compound & space group & method & cell volume per atom [Å^3/atom] \\
\hline
Rb$_2$Sn$_2$BiAs & P3m1, #156 & r2SCAN+rVV10 & 36 \\
NaAu$_2$PSe$_4$ & I222, #23 & r2SCAN+rVV10 & 25 \\
La$_6$Au$_3$N$_2$ & I4/mmm, #139 & r²SCAN & 27 \\
Hf4Ir3Pd & Pm & r²SCAN & 18 \\
CoNiCuGe2 & Pmma & r²SCAN & 13 \\
Sr2Ca3Ga2 & C2/m & r²SCAN & 36 \\
Hf$_2$AgGa$_3$ & Cm, #8 & r²SCAN & 17 \\
Ca$_6$ZnGa$_3$ & P2$_1$/m, #11 & r²SCAN & 27 \\
Zr$_2$Rh$_4$Zn$_3$ & C2/m, #12 & r²SCAN & 15 \\
ScTi$_2$TaN$_4$ & P2/m, #10 & r²SCAN & 10 \\
TiNb(PO4)3 & R3c & r²SCAN & 14 \\
CsAuTl & P2$_1$/c, #14 & r²SCAN & 38 \\
Sc$_3$Ir$_2$Cu & Cmmm, #65 & r²SCAN & 17 \\
LuAg5F8 & I-4 & r²SCAN & 13 \\
Hf$_3$Ni$_2$Zn & P4/mmm, #123 & r²SCAN & 16 \\
Sr$_4$Mn$_2$O$_7$ & P2$_1$/c, #14 & r2SCAN+U & 14 \\